Calculated properties

MnTiN2 (P2/c) | DFT-r2SCAN | G-modulus: 99 GPa | elastic modulus: 253 GPa
Mg4VO5 (magnesium vanadium oxide) (P-3m1, no. 164) | DFT-r2SCAN | magnetization M: 0.00 μ_B/atom
MgAgGa3Sb4 (magnesium silver gallium antimonide) (P-43m, no. 215) | HSE06 with spin-orbit coupling | Eg (HSE06+SOC): 0.00 eV | E_inv (HSE06, negative for inverted bands): -0.69 eV
Y-V-Co compound YV5Co3 (P3m1, no. 156) | DFT-r2SCAN | crystallographic density Dx: 6.48 g/cm^3 | formation energy with respect to competing phases: 196 meV per atom | atomisation energy per atom: 4.58 eV per atom | electronic density of states at the Fermi level N(EF): 0.71 per eV per atom
Mn3Al2SiO10(OH)2 (P2/m, no. 10) | r2SCAN+rVV10 | crystallographic density Dx: 4.55 g/cm^3 | atomisation energy per atom: 5.44 eV per atom
BaCa2MnPHF4 (P4/nmm, no. 129) | DFT-r2SCAN | G-modulus: 38 GPa | elastic modulus: 96 GPa
AuGeSb (P213) | r2SCAN+D4 | compression modulus: 90 GPa
chalcopyrite CuAlS2 | DFT-r2SCAN | G-modulus: 38 GPa | elastic modulus: 100 GPa
CrMoF7 (C2/c) | r2SCAN+U+rVV10 | formation energy per atom: -2.79 eV per atom
TiNi2Si2Bi (P4mm, no. 99) | DFT-r2SCAN | V/N: 16.2 A^3/atom
YBi2SbTe6 (C2/m, no. 12) | r2SCAN+rVV10 | V/N: 34.5 A^3/atom
russellite Bi2WO6 | r2SCANh | calculated direct gap Eg^dir: 3.32 eV | calculated band gap with SOC: 3.30 eV | crystallographic density Dx: 9.32 g/cm^3 | formation energy with respect to competing phases: -45 meV per atom [experiment: density 9.5 g/cm³]
SrInAlO4 (strontium indium aluminum oxide) (Pnma, no. 62) | r2SCAN+rVV10 | magnetization M: 0.00 μ_B/atom
AgCuO2 (silver copper oxide) (C2/m, no. 12), double counting: following, bands: r2scan, kelvin: 600 | r2SCAN+DMFT at 600 K, paramagnetic | energy gap from paramagnetic DMFT: 0.0 eV | DMFT Sommerfeld coefficient per mole of formula units: 6.6 mJ/(mol K²)
MnPtGe (Pnma) | DFT-r2SCAN | formation energy per atom: -0.48 eV per atom
Zr-Ti-Ni compound ZrTi2Ni (Cmcm, no. 63) | DFT-r2SCAN | compression modulus: 123 GPa
Ag2CoAlF7 (silver cobalt aluminum fluoride) (C2/c, no. 15) | r2SCAN+U | magnetization M: 0.00 μ_B/atom
Tb-Sn-Bi compound TbSn3Bi5 (P3m1, no. 156) | r2SCAN+rVV10 | V/N: 34.5 A^3/atom
LiSm2YTe5 (lithium samarium yttrium telluride) (Cmc2_1, no. 36) | DFT-r2SCAN (remark: 4f moments left out) | magnetization M: 0.00 μ_B/atom
AlSiSe3 (P-31m, no. 162) | r2SCAN+rVV10 | calculated band-gap energy: 2.11 eV
LaMo2O6 (lanthanum molybdenum oxide) (P2_1, no. 4) | r2SCAN+U | formation energy per atom: -2.53 eV per atom
Fe21Al8O40 (iron aluminum oxide) (P1, no. 1) | r2SCAN+U | compression modulus: 181 GPa
Li2BeCl4 (lithium beryllium chloride) (Pnma, no. 62) | r2SCAN0 | V/N: 18.6 A^3/atom
BiNiO2F (Cc) | DFT-HSE06 | HSE06 mean altermagnetic band splitting: 0.055 eV